First-principles data

r2SCAN run on Y5CN4 in R-3m finished: bulk modulus B = 160 GPa
HSE06 run on chalcopyrite MgSiAs2, silicon-site germanium (Ge_Si), 1 out of 16 (remark: doubtful: it includes the strain energy of another functional's geometry) finished: ΔE_sub = 0.2 eV
SCAN+rVV10 run on In2Ga3Al3Sb8 in P1, neutral oxygen in an interstitial position (O_i), relative to the pure elements, supercell of 32 atoms (remark: doubtful: it includes the strain energy of another functional's geometry) finished: formation energy E_f = -2.5 eV
AM05 run on RaBiO2I in Cmcm, iodine-site tellurium (Te_I), 1 out of 8 (remark: doubtful: it includes the strain energy of another functional's geometry) finished: ΔE_sub = 2.3 eV
BLYP run on Y2AgSe in Cmcm finished: density of states N(E) averaged over approximately E_F ± 0.2 eV = 0.591 states/eV per atom
r2SCAN run on CsLiTlBi in R3m, (11-20) surface plane, slab thickness = 4.9 Å finished: computed lowest direct bandgap = 1.238 eV
r²SCAN+rVV10 run on La2FeZnO6 in R-3, neutral Fe-on-La antisite, 40-atom cell finished: net spin magnetic moment per cell = 21 Bohr magnetons, maximum local spin moment = 4.014 Bohr magnetons
PBEsol run on Mg2NiS3O in Amm2 finished: computed band gap = 0.0 eV
r²SCAN+rVV10 run on stannite Cu2ZnGeS4 in I-42m, zinc-site nickel (Ni_Zn), 1 out of 4 (remark: doubtful: the moment doesn't fit the electron count, so bands are partly filled on this k-mesh) finished: net spin magnetic moment per cell = 1.333 Bohr magnetons, maximum local spin moment = 0.963 Bohr magnetons
r2SCAN run on Y4Ag4SeS3Te4 in Pm finished: computed band gap = 1.8 eV
PBEsol run on Cd7ZnO8 in P4/mmm, cadmium-site copper (Cu_Cd) (site 3 of 4), 1 out of 14 (remark: doubtful: two programs disagree under PBEsol) finished: density of states N(E) averaged over approximately E_F ± 0.4 eV = 0.104 states/eV per atom, net spin magnetic moment per cell = 1.172 Bohr magnetons, maximum local spin moment = 0.620 Bohr magnetons
r²SCAN+SOC run on IrAg2CuAl4 in P3m1, (11-20) surface, 10.5 Å film (remark: doubtful: the cells may differ in a second way, such as a distortion that only some of them made, so their differences needn't come from the stated change) finished: work function Φ = 4.6 eV
TASK run on Pb4SSe3 in P2_1/m, (001) surface plane, slab thickness = 12.1 Å finished: E_vac − E_CBM = 2.3 eV
HSE06 run on Ni5Si in P-62m, Mn substituting for Ni (next to 9 Ni and 3 Si), 1 in 30 (remark: doubtful: it includes the strain energy of another functional's geometry) finished: ΔE_sub = -4.0 eV
r2SCAN run on MgSc2In in Cmcm, Cd substituting for In, 1 in 12 finished: density of states N(E) averaged over approximately E_F ± 0.4 eV = 0.732 states/eV per atom
LDA run on IrSnS4 in P2/m, 2D slab, 2 monolayers finished: computed lowest direct bandgap = 0.493 eV
optB88-vdW run on LaAu2ZnAl in F222 (remark: doubtful: it relaxed to a cell whose proportions differ from the given one's by over 8%) finished: density of states N(E) averaged over approximately E_F ± 0.4 eV = 0.622 states/eV per atom
PBEsol run on V3Pd2 in I4/mmm, neutral oxygen in an interstitial position (O_i), simulation box of 25 atoms finished: density of states N(E) averaged over approximately E_F ± 0.4 eV = 0.844 states/eV per atom
PBEsol run on chalcopyrite ZnSiAs2 in I-42d, V substituting for Si, 1 in 8 finished: net spin magnetic moment per cell = 1 Bohr magnetons, maximum local spin moment = 1.036 Bohr magnetons
PBEsol run on Au4ZnGe in Fddd, (010) surface plane, slab thickness = 8.9 Å finished: work function Φ = 5.0 eV
HSE06 run on Ti4MoAl3 in Cm finished: density of states N(E) averaged over approximately E_F ± 0.4 eV = 0.558 states/eV per atom
optB88-vdW run on Co2AgCu2 in P3m1, cobalt-site zinc (Zn_Co) (site 4 of 4), 25% Zn doping finished: density of states N(E) averaged over approximately E_F ± 0.4 eV = 0.601 states/eV per atom, spin polarization ratio near the Fermi energy = -37.66 %, net spin magnetic moment per cell = 4.526 Bohr magnetons, maximum local spin moment = 1.572 Bohr magnetons
r2SCAN run on AgMnSnSe4 in Imma finished: density of states N(E) averaged over approximately E_F ± 0.4 eV = 0.300 states/eV per atom, spin polarization ratio near the Fermi energy = 69.15 %, maximum local spin moment = 4.077 Bohr magnetons
PBEsol run on Ta2WMo2 in Fmm2 finished: ΔH_f = -0.1 eV/atom